Relaxed structures from a DFT study of Zn on Hf's site near the interface of amorphous HfO2 on amorphous InGaZn4O7

They can include metastable forms and reference structures, such as a clean host or a free molecule. Learned potentials proposed many of the starting structures, and made any amorphous part.

A periodic cell (Ga11Hf39In11O157Zn45, net moment 2 μB), relaxed in r2SCAN:
263
Lattice="11 0 0 0 11 0 0 0 26.5684" pbc="T T T"
O 4.383 8.602 0.207
O 10.97 7.126 0.526
O 2.962 6.48 0.676
In 1.448 2.496 0.848
O 9.735 9.502 0.829
O 6.765 8.978 0.951
Zn 0.199 10.761 1.032
Zn 7.356 7.12 1.09
O 6.19 5.559 1.303
Zn 5.905 1.817 1.441
O 5.174 0 1.55
O 1.272 4.464 1.477
Zn 2.856 8.347 1.493
O 1.857 9.939 1.593
In 8.011 10.52 1.551
O 10.855 1.557 2.017
Zn 4.44 6.018 1.976
Zn 10.177 7.929 2.149
Zn 3.328 0.057 2.183
O 7.81 1.454 2.258
O 2.624 1.86 2.479
O 5.406 3.258 2.601
Zn 5.553 9.138 2.55
O 8.905 4.129 2.677
Zn 6.931 4.387 2.695
Ga 9.302 2.364 2.763
O 8.438 7.261 2.769
O 4.263 7.79 2.914
Zn 1.474 5.174 3.217
O 3.451 5.415 3.614
O 0.12 6.513 3.643
O 7.073 9.982 3.582
Zn 0.984 1.835 3.715
In 3.732 3.215 3.743
O 10.259 9.18 3.9
O 4.008 10.574 4.029
In 9.054 5.719 4.118
Zn 5.804 0.247 4.387
O 1.714 3.523 4.445
Zn 8.221 8.691 4.435
O 9.954 1.88 4.505
O 7.099 4.89 4.627
Ga 3.626 7.036 4.621
O 2.196 8.35 4.582
Zn 10.139 10.942 4.716
Ga 0.405 7.963 4.758
O 5.033 2.063 5.037
O 1.275 0.301 5.094
Ga 2.741 10.029 5.171
Zn 6.367 3.372 5.471
O 8.283 7.207 5.665
O 5.05 7.377 5.74
Zn 1.052 4.692 5.918
O 10.054 4.968 5.864
Zn 9.563 3.074 6.098
Zn 6.538 6.149 6.103
O 8.908 10.407 6.116
O 2.387 6.093 6.266
O 6.017 10.85 6.39
Ga 1.187 1.357 6.644
O 0.095 7.941 6.568
O 7.772 2.43 6.734
Zn 5.37 8.992 6.748
Zn 4.679 1.305 6.772
Ga 7.697 0.512 6.944
O 0.458 2.999 6.928
O 5.353 4.503 6.878
O 3.295 9.498 6.891
In 9.471 6.583 7.328
O 2.856 1.141 7.407
Zn 10.207 9.569 7.372
Zn 3.718 5.306 7.484
Zn 1.997 7.672 7.542
O 0.116 0.3 7.714
O 7.628 5.539 7.972
In 6.587 3.66 8.419
O 6.352 8.354 8.354
O 5.237 2.024 8.505
Ga 2.659 10.466 8.47
Zn 0.638 3.89 8.721
O 10.678 5.574 8.744
O 7.707 0.283 8.758
O 3.494 6.905 8.843
O 9.408 8.394 8.753
O 1.461 9.087 8.842
O 2.602 4.153 8.882
Zn 3.318 2.366 9.206
Ga 0.233 0.931 9.449
Zn 4.632 8.367 9.451
Zn 5.742 0.549 9.627
In 6.733 6.465 9.612
O 4.193 10.26 9.594
O 2.037 0.781 9.837
O 10.664 2.603 9.813
In 7.711 9.351 9.8
O 5.34 4.899 10.024
In 10.953 8.941 10.321
Zn 8.257 1.368 10.438
O 7.365 3.134 10.42
In 3.281 5.519 10.448
O 10.101 10.879 10.391
Ga 10.267 5.915 10.478
O 8.416 6.121 10.896
O 6.044 8.001 10.859
O 4.07 2.104 11.037
O 0.524 7.106 11.099
O 6.898 10.991 11.1
Zn 5.564 3.366 11.366
O 8.929 8.86 11.503
In 3.313 10.99 11.53
Zn 8.398 4.275 11.673
O 10.394 4.551 11.737
Zn 10.753 2.631 11.773
O 1.571 9.789 11.923
O 2.266 4.603 12.067
O 3.7 6.891 12.097
Zn 2.058 7.953 12.205
Zn 9.392 10.626 12.239
O 9.067 1.601 12.315
Zn 2.733 2.679 12.383
Zn 8.292 7.387 12.568
Ga 5.156 7.951 12.568
O 4.683 9.734 12.579
O 1.011 1.819 12.949
Zn 6.334 10.8 12.94
Zn 0.535 5.461 13.082
O 5.119 4.022 13.163
O 6.527 7.026 13.424
O 3.707 0.936 13.46
O 8.158 4.098 13.605
Zn 3.453 5.132 13.612
Zn 1.039 10.852 13.677
O 6.516 1.629 13.785
O 1.384 7.113 13.807
Ga 8.252 2.264 13.89
O 9.543 6.64 13.893
O 10.192 9.969 13.867
Zn 6.448 5.086 13.988
Zn 10.732 8.114 14.328
O 7.119 9.592 14.257
O 2.928 3.207 14.373
O 10.908 4.261 14.633
Zn 4.057 10.269 14.615
Hf 4.779 2.247 14.691
O 4.49 8.211 14.734
O 2.172 9.709 14.883
Hf 1.111 2.683 14.965
O 9.315 1.559 15.222
Hf 8.707 10.327 15.33
Hf 9.252 5.223 15.359
O 3.101 5.755 15.44
Hf 2.57 7.708 15.471
Hf 6.465 7.846 15.528
O 0.964 0.837 15.556
O 7.239 5.891 15.612
O 4.731 0.703 16.032
O 8.445 8.345 16.043
O 5.075 3.778 16.051
O 0.621 7.994 16.164
O 8.17 3.755 16.343
O 7.481 0.485 16.455
O 10.18 10.031 16.621
O 1.822 3.303 16.782
Hf 1.265 10.273 16.842
O 5.386 6.636 17.041
O 5.844 9.142 16.999
Hf 3.363 4.636 17.139
O 9.813 6.033 17.114
O 2.875 8.806 17.223
Hf 8.693 1.994 17.274
Hf 6.56 4.785 17.391
Hf 10.024 8.047 17.423
Hf 5.846 0.104 17.67
O 1.942 0.692 18.024
O 10.26 3.519 18.06
Hf 4.482 8.03 18.23
O 10.213 1.057 18.275
O 2.938 6.253 18.281
O 7.129 2.877 18.38
Hf 0.934 2.31 18.482
O 4.872 4.347 18.519
O 0.227 9.39 18.645
O 7.698 5.791 18.751
O 8.625 8.669 18.792
O 7.645 0.424 18.882
O 4.82 9.96 19.014
O 5.309 1.703 19.062
O 2.353 3.811 19.179
Hf 9.584 5.091 19.177
O 0.31 6.856 19.345
Hf 9.429 10.561 19.52
O 5.654 7.452 19.842
Hf 4.218 3.256 20.116
Hf 1.876 5.667 20.062
O 8.699 3.574 20.346
Hf 7.692 7.71 20.299
Hf 1.076 8.719 20.332
Hf 7.232 1.959 20.392
O 2.407 10.298 20.386
O 0.729 1.996 20.495
O 2.794 7.572 20.583
Zn 4.298 10.86 20.595
O 10.983 4.655 20.706
O 9.041 1.054 20.878
O 8.994 6.384 20.944
O 0.013 10.376 21.017
O 3.439 1.609 21.073
O 5.93 3.448 21.125
O 8.633 9.391 21.136
O 3.594 4.999 21.182
O 6.119 0.454 21.302
Hf 10.113 2.697 21.517
Hf 4.706 7.456 21.664
Hf 1.707 0.665 21.782
O 10.998 8.009 22.044
O 4.53 9.44 22.029
O 6.721 8.178 22.152
O 1.411 5.953 22.298
Hf 10.248 5.888 22.462
O 7.778 2.479 22.642
O 5.87 5.968 22.579
Hf 9.85 9.893 22.755
Hf 6.276 10.172 22.817
O 10.926 1.149 22.9
O 1.792 3.308 22.978
Hf 6.568 4.106 22.984
O 1.781 9.728 22.95
Hf 2.999 4.757 23.148
O 10.312 3.91 23.153
O 3.567 7.146 23.338
Hf 1.562 7.736 23.436
O 8.309 5.482 23.482
O 8.181 10.828 23.462
O 4.655 3.544 23.658
O 8.884 8.248 23.738
O 2.415 1.025 23.755
Hf 7.135 7.139 24.042
O 5.669 0.609 24.219
Hf 0.583 2.467 24.445
O 10.998 6.717 24.46
Hf 7.791 1.479 24.61
O 5.927 8.85 24.563
O 10.844 9.649 24.64
Hf 4.053 1.94 24.875
Zn 9.165 4.126 24.874
O 2.495 5.659 24.915
Hf 1.876 10.444 24.939
O 9.576 2.046 25.032
O 7.22 3.541 24.965
O 5.626 6.099 25.212
O 2.225 8.438 25.242
Hf 3.944 7.165 25.481
O 2.398 2.91 25.614
Hf 9.883 8.112 25.595
O 10.987 4.093 25.714
O 3.659 0.057 25.791
O 8.184 7.085 25.888
O 0.837 0.86 26.028
Hf 5.522 10.172 26.135
Zn 5.945 4.414 26.242
O 7.286 0.348 26.262
O 5.134 2.622 26.39
Hf 1.101 5.629 26.408

A periodic cell (Ga11Hf39In11O157Zn45), relaxed in r2SCAN:
263
Lattice="11 0 0 0 11 0 0 0 26.5684" pbc="T T T"
O 4.369 8.583 0.195
O 10.965 7.137 0.527
O 2.956 6.465 0.626
In 1.464 2.478 0.831
O 9.729 9.507 0.822
O 6.742 8.97 0.969
Zn 0.215 10.752 0.982
Zn 7.345 7.11 1.087
O 6.178 5.54 1.277
Zn 5.885 1.81 1.449
O 1.262 4.452 1.446
Zn 2.832 8.33 1.461
O 1.833 9.916 1.639
In 8.004 10.496 1.569
O 5.155 10.992 1.555
Zn 4.421 6.008 1.944
O 10.86 1.548 1.993
Zn 10.172 7.926 2.147
Zn 3.309 0.03 2.205
O 7.806 1.438 2.247
O 2.622 1.845 2.477
O 5.406 3.242 2.617
Zn 5.537 9.119 2.57
Ga 9.304 2.347 2.744
O 8.901 4.113 2.668
Zn 6.925 4.383 2.682
O 8.432 7.246 2.768
O 4.238 7.772 2.896
Zn 1.457 5.147 3.195
O 3.437 5.396 3.59
O 0.114 6.49 3.649
O 7.06 9.964 3.598
Zn 0.976 1.811 3.709
In 3.724 3.202 3.747
O 10.246 9.155 3.912
O 4 10.55 4.048
In 9.055 5.696 4.116
Zn 5.792 0.234 4.405
O 1.7 3.505 4.436
Zn 8.214 8.662 4.436
O 9.949 1.857 4.49
O 7.1 4.87 4.619
Ga 3.61 7.013 4.607
O 2.185 8.331 4.592
Zn 10.132 10.921 4.723
Ga 0.396 7.939 4.767
O 1.265 0.284 5.114
O 5.019 2.049 5.052
Ga 2.727 10.006 5.189
Zn 6.366 3.353 5.471
O 8.288 7.182 5.673
O 5.047 7.359 5.714
Zn 1.051 4.663 5.918
O 10.054 4.941 5.867
Zn 9.56 3.045 6.093
Zn 6.538 6.13 6.092
O 8.915 10.392 6.137
O 2.386 6.069 6.252
O 6.007 10.832 6.403
O 0.096 7.922 6.584
Ga 1.178 1.325 6.674
O 7.77 2.401 6.74
Zn 5.37 8.966 6.732
Zn 4.673 1.292 6.791
O 0.447 2.969 6.942
O 5.373 4.49 6.883
O 3.265 9.466 6.913
Ga 7.691 0.483 6.964
In 9.484 6.55 7.335
O 2.852 1.116 7.431
Zn 10.197 9.542 7.4
Zn 3.72 5.279 7.46
Zn 1.999 7.659 7.548
O 0.123 0.261 7.758
O 7.66 5.495 7.975
O 6.368 8.326 8.323
In 6.606 3.628 8.428
O 5.24 2.007 8.527
Ga 2.641 10.439 8.502
Zn 0.638 3.862 8.741
O 7.699 0.248 8.777
O 10.7 5.563 8.767
O 3.512 6.892 8.81
O 9.414 8.374 8.795
O 2.606 4.138 8.86
O 1.459 9.047 8.905
Zn 3.309 2.35 9.21
Zn 4.643 8.362 9.407
Ga 0.217 0.899 9.495
Zn 5.764 0.513 9.623
In 6.748 6.453 9.582
O 4.194 10.248 9.607
In 7.724 9.331 9.837
O 2.024 0.753 9.862
O 10.662 2.579 9.851
O 5.364 4.886 10.006
In 3.301 5.521 10.418
In 10.944 8.922 10.384
Zn 8.278 1.319 10.532
O 7.377 3.081 10.454
Ga 10.259 5.881 10.499
O 10.068 10.883 10.468
O 6.078 8.015 10.811
O 8.403 6.104 10.901
O 4.014 2.125 11.056
O 6.902 10.978 11.129
O 0.48 7.079 11.204
Zn 5.552 3.337 11.346
In 3.316 0.006 11.552
O 8.947 8.829 11.558
Zn 8.362 4.267 11.704
Zn 10.7 2.609 11.815
O 10.353 4.52 11.765
O 2.241 4.649 12.005
O 3.717 6.939 12.04
O 1.558 9.818 11.985
Zn 2.091 7.998 12.267
Zn 2.648 2.715 12.381
Zn 9.384 10.553 12.36
O 9.078 1.515 12.504
Ga 5.187 7.981 12.484
Zn 8.357 7.315 12.61
O 4.709 9.748 12.587
O 0.962 1.822 13.007
Zn 0.538 5.577 13.048
Zn 6.344 10.853 12.988
O 5.071 4.05 13.105
O 6.511 7.053 13.4
O 3.691 0.936 13.469
O 8.085 4.11 13.631
Zn 3.38 5.157 13.567
O 6.516 1.692 13.786
Zn 1.064 10.827 13.757
O 9.562 6.538 13.929
O 1.469 7.202 13.889
Ga 8.256 2.273 14.026
Zn 6.373 5.098 13.992
O 10.203 9.907 14.012
O 7.192 9.607 14.238
O 2.833 3.231 14.336
Zn 10.735 7.983 14.446
Hf 4.722 2.372 14.615
Zn 4.074 10.314 14.639
O 0.163 4.532 14.667
O 4.513 8.311 14.844
Hf 0.94 2.698 14.988
O 2.215 9.765 15.02
O 9.547 2.633 15.363
Hf 9.282 4.955 15.363
O 3.213 5.802 15.374
Hf 6.533 7.864 15.431
Hf 8.766 10.13 15.456
O 0.724 0.811 15.592
O 7.237 5.857 15.568
Hf 2.636 7.713 15.62
O 4.823 0.856 15.97
O 5.073 3.905 15.964
O 8.516 8.239 16.042
O 7.881 0.785 16.247
O 0.665 8.086 16.247
O 1.927 3.148 16.724
O 6.161 9.442 16.84
O 10.115 10.013 16.909
Hf 1.236 10.287 16.882
O 8.184 4.036 17.006
Hf 3.277 4.607 17.021
O 9.806 6.008 17.005
O 5.496 6.918 17.031
O 3.002 8.861 17.332
Hf 6.453 5.051 17.394
Hf 6.097 0.428 17.462
Hf 8.868 2.183 17.565
Hf 10.132 7.923 17.563
O 10.532 3.547 17.899
O 2.064 0.658 17.986
O 6.555 2.675 17.968
O 2.482 6.148 17.993
Hf 4.81 8.545 18.104
O 10.371 1.078 18.39
Hf 1.077 2.279 18.482
O 4.768 4.565 18.468
O 7.827 0.617 18.799
O 7.637 5.965 18.795
O 8.65 8.676 18.785
O 0.358 9.288 18.773
O 5.051 10.389 18.847
O 5.606 2.007 18.908
Hf 9.523 5.056 18.972
O 2.355 3.818 19.175
O 0.034 6.661 19.156
Hf 9.524 10.514 19.495
O 8.733 3.221 19.738
Hf 1.755 5.712 19.846
O 5.638 7.694 19.778
Hf 4.24 3.435 20.109
Hf 7.7 7.697 20.283
O 2.49 10.411 20.437
Hf 7.265 1.874 20.537
O 0.751 2.053 20.505
O 2.737 7.497 20.497
Hf 1.251 8.926 20.503
Zn 4.364 10.946 20.544
O 10.806 4.603 20.651
O 3.493 1.772 20.936
O 9.058 0.95 20.965
O 8.89 6.275 20.95
O 6.016 3.508 21.067
O 3.577 5.074 21.133
O 8.664 9.365 21.109
O 0.015 10.458 21.057
O 6.157 0.446 21.339
Hf 10.083 2.672 21.476
Hf 4.663 7.445 21.593
Hf 1.776 0.802 21.737
O 10.972 7.994 22.034
O 4.541 9.409 21.965
O 6.723 8.161 22.151
O 1.345 5.913 22.264
Hf 10.222 5.861 22.385
O 7.929 2.633 22.466
O 5.851 5.968 22.511
Hf 9.819 9.928 22.716
Hf 6.232 10.116 22.829
O 10.964 1.214 22.888
O 1.782 9.651 22.868
O 1.806 3.269 22.96
Hf 6.557 4.149 22.951
O 10.309 3.9 23.115
Hf 2.959 4.77 23.085
O 3.539 7.139 23.281
Hf 1.505 7.678 23.44
O 8.145 10.858 23.439
O 8.28 5.482 23.499
O 4.638 3.549 23.604
O 2.527 0.979 23.679
O 8.842 8.295 23.754
Hf 7.13 7.146 24.026
O 5.667 0.616 24.216
Hf 0.556 2.497 24.436
O 10.956 6.71 24.484
O 5.871 8.836 24.566
O 10.852 9.648 24.601
Hf 7.763 1.436 24.652
Hf 4.056 1.948 24.848
Zn 9.141 4.119 24.822
Hf 1.88 10.433 24.842
O 7.187 3.486 24.892
O 2.449 5.684 24.856
O 9.55 2.038 25.02
O 5.61 6.072 25.162
O 2.233 8.45 25.212
Hf 3.936 7.168 25.43
O 2.389 2.907 25.585
Hf 9.864 8.129 25.582
O 10.953 4.102 25.691
O 3.641 0.053 25.782
O 8.163 7.102 25.885
O 0.851 0.848 25.973
Zn 5.934 4.402 26.205
Hf 5.483 10.165 26.153
O 7.289 0.322 26.265
O 5.136 2.613 26.384
Hf 1.074 5.636 26.383

A periodic cell (Ga11Hf39In11O157Zn45, charge -2), relaxed in r2SCAN:
263
Lattice="11 0 0 0 11 0 0 0 26.5684" pbc="T T T"
O 4.387 8.62 0.206
O 10.981 7.134 0.549
O 2.962 6.502 0.681
In 1.446 2.507 0.847
O 9.733 9.506 0.846
O 6.79 8.973 0.915
Zn 0.202 10.76 1.034
Zn 7.352 7.107 1.083
O 6.185 5.551 1.328
Zn 5.92 1.79 1.398
O 1.304 4.477 1.484
Zn 2.844 8.364 1.462
In 8.006 10.522 1.551
O 5.167 10.981 1.551
O 1.839 9.939 1.659
O 10.861 1.563 2.032
Zn 4.433 6.037 1.962
Zn 3.332 0.059 2.182
Zn 10.177 7.936 2.154
O 7.814 1.438 2.311
O 2.623 1.862 2.484
Zn 5.549 9.139 2.481
O 5.427 3.214 2.601
O 8.908 4.121 2.689
Zn 6.93 4.367 2.697
Ga 9.309 2.356 2.779
O 8.442 7.253 2.773
O 4.266 7.804 2.911
Zn 1.488 5.176 3.222
O 3.468 5.418 3.621
O 7.063 9.959 3.572
Zn 0.995 1.833 3.721
In 3.745 3.21 3.731
O 0.125 6.501 3.664
O 10.259 9.172 3.91
O 3.993 10.598 4.046
In 9.055 5.712 4.121
Zn 5.803 0.233 4.373
Zn 8.211 8.674 4.42
O 9.964 1.877 4.523
O 1.727 3.523 4.453
O 7.098 4.884 4.631
Ga 3.646 7.051 4.604
O 2.2 8.344 4.6
Zn 10.137 10.936 4.723
Ga 0.407 7.958 4.766
O 5.033 2.06 5.041
O 1.265 0.294 5.106
Ga 2.737 10.029 5.182
Zn 6.367 3.364 5.473
O 8.281 7.203 5.665
O 5.051 7.373 5.748
Zn 1.049 4.689 5.923
O 10.048 4.963 5.87
Zn 9.563 3.069 6.11
Zn 6.538 6.142 6.11
O 8.909 10.406 6.125
O 2.373 6.087 6.288
O 6.019 10.841 6.383
O 0.089 7.943 6.574
Ga 1.18 1.353 6.653
O 7.771 2.425 6.737
Zn 4.675 1.289 6.767
Zn 5.364 8.988 6.767
O 0.46 3 6.934
O 5.35 4.501 6.878
O 3.298 9.496 6.899
Ga 7.692 0.505 6.954
In 9.467 6.587 7.333
O 2.852 1.133 7.407
Zn 10.207 9.572 7.39
Zn 3.716 5.308 7.488
Zn 1.992 7.664 7.558
O 0.1 0.312 7.725
O 7.623 5.542 7.967
In 6.58 3.658 8.421
O 6.346 8.351 8.364
O 5.237 2.014 8.494
Ga 2.663 10.461 8.48
Zn 0.648 3.891 8.731
O 10.685 5.574 8.733
O 7.704 0.276 8.764
O 3.498 6.907 8.848
O 9.402 8.394 8.761
O 1.444 9.096 8.834
O 2.611 4.15 8.885
Zn 3.323 2.362 9.211
Ga 0.237 0.933 9.465
Zn 4.637 8.36 9.493
In 6.738 6.469 9.619
O 4.193 10.255 9.601
Zn 5.732 0.567 9.66
O 2.043 0.78 9.84
O 10.675 2.607 9.819
In 7.703 9.352 9.822
O 5.35 4.895 10.013
In 10.954 8.952 10.345
O 7.37 3.123 10.397
O 10.1 10.889 10.408
Zn 8.268 1.355 10.457
In 3.293 5.518 10.456
Ga 10.281 5.922 10.472
O 8.432 6.124 10.877
O 6.061 8 10.878
O 4.099 2.091 11.025
O 0.546 7.107 11.075
O 6.897 10.994 11.109
Zn 5.583 3.364 11.375
O 8.943 8.867 11.507
Zn 8.41 4.271 11.642
In 3.317 10.979 11.55
O 10.413 4.551 11.715
Zn 10.752 2.628 11.792
O 1.567 9.78 11.912
O 2.287 4.589 12.062
O 3.71 6.917 12.058
Zn 2.062 7.951 12.217
O 9.067 1.602 12.32
Zn 9.397 10.629 12.284
Zn 2.757 2.66 12.39
Zn 8.297 7.396 12.575
Ga 5.156 7.952 12.624
O 4.711 9.742 12.573
O 1.029 1.797 12.93
Zn 6.354 10.803 12.969
O 5.12 4.032 13.146
Zn 0.529 5.461 13.087
O 6.551 7.014 13.425
O 3.714 0.929 13.452
O 8.148 4.093 13.543
Zn 3.452 5.101 13.626
Zn 1.034 10.831 13.698
O 6.524 1.639 13.784
O 1.402 7.095 13.806
Ga 8.266 2.272 13.929
O 9.576 6.629 13.85
O 10.201 9.943 13.891
Zn 6.448 5.071 14.008
O 7.185 9.594 14.247
O 2.938 3.188 14.37
Zn 10.739 8.098 14.373
O 10.912 4.223 14.59
Zn 4.067 10.265 14.644
Hf 4.794 2.237 14.711
O 4.51 8.192 14.684
O 2.184 9.674 14.869
Hf 1.121 2.659 14.965
O 9.358 1.501 15.191
Hf 9.252 5.203 15.316
O 3.126 5.736 15.434
Hf 8.727 10.323 15.397
O 0.995 0.809 15.546
Hf 2.594 7.685 15.482
O 7.26 5.874 15.608
Hf 6.504 7.84 15.551
O 4.719 0.698 16.027
O 5.114 3.772 16.034
O 8.462 8.322 16.09
O 8.183 3.688 16.184
O 0.649 7.925 16.177
O 7.485 0.509 16.48
O 10.233 9.967 16.645
O 1.82 3.298 16.762
Hf 1.298 10.259 16.864
O 5.419 6.657 17.023
O 5.857 9.169 16.956
O 9.791 5.984 17.052
Hf 3.382 4.634 17.159
O 2.915 8.814 17.199
Hf 8.7 2.03 17.291
Hf 6.618 4.76 17.41
Hf 10.098 7.971 17.491
Hf 5.816 0.169 17.746
O 1.954 0.697 18.02
O 10.261 3.508 18.098
Hf 4.547 8.084 18.205
O 10.224 1.025 18.262
O 2.91 6.256 18.252
O 7.352 3.035 18.405
Hf 0.94 2.308 18.481
O 4.911 4.367 18.492
O 7.729 5.896 18.741
O 0.337 9.338 18.659
O 7.624 0.468 18.894
O 8.712 8.706 18.855
O 4.864 9.93 19.024
O 5.196 1.66 19.079
O 2.37 3.812 19.137
Hf 9.589 5.111 19.189
O 0.177 6.714 19.187
Hf 9.41 10.605 19.55
O 5.652 7.432 19.844
Hf 1.864 5.684 20.026
Hf 4.229 3.179 20.073
Hf 7.681 7.716 20.285
Hf 7.23 2.027 20.36
Hf 1.156 8.871 20.398
O 0.718 2.018 20.49
O 8.682 3.694 20.499
O 2.405 10.35 20.455
O 2.76 7.567 20.582
Zn 4.356 10.963 20.578
O 10.997 4.672 20.741
O 9.039 1.15 20.838
O 8.998 6.434 20.957
O 10.911 10.391 21.049
O 5.914 3.469 21.121
O 3.392 1.707 21.181
O 3.544 4.992 21.151
O 8.45 9.513 21.209
O 6.212 0.527 21.343
Hf 10.115 2.737 21.541
Hf 4.699 7.488 21.668
Hf 1.719 0.72 21.78
O 4.619 9.444 22.014
O 10.976 8.017 22.061
O 6.731 8.09 22.16
O 1.398 5.972 22.321
Hf 10.244 5.892 22.453
O 5.783 5.947 22.643
O 7.786 2.491 22.7
Hf 6.413 10.157 22.706
Hf 9.839 9.874 22.78
O 10.922 1.185 22.922
O 1.753 9.725 22.948
O 1.79 3.342 23.024
Hf 6.567 4.105 22.975
Hf 3.022 4.775 23.113
O 10.319 3.932 23.202
O 3.545 7.185 23.342
Hf 1.537 7.735 23.449
O 8.288 5.484 23.462
O 8.24 10.843 23.559
O 4.66 3.536 23.667
O 2.402 1.033 23.773
O 8.867 8.24 23.763
Hf 7.112 7.115 24.052
O 5.696 0.581 24.218
Hf 0.58 2.486 24.456
O 10.993 6.71 24.498
Hf 7.782 1.51 24.621
O 5.948 8.834 24.56
O 10.836 9.639 24.662
Hf 4.058 1.924 24.843
Zn 9.157 4.139 24.892
O 2.513 5.663 24.919
Hf 1.863 10.449 24.93
O 7.213 3.579 24.994
O 9.568 2.072 25.081
O 5.616 6.116 25.265
O 2.207 8.447 25.262
Hf 3.942 7.188 25.466
O 2.406 2.893 25.628
Hf 9.874 8.098 25.607
O 3.659 0.04 25.779
O 10.992 4.099 25.759
O 8.2 7.034 25.902
O 0.836 0.848 26.05
Hf 5.536 10.179 26.07
Zn 5.919 4.41 26.247
O 7.247 0.408 26.317
O 5.115 2.616 26.384
Hf 1.111 5.642 26.399
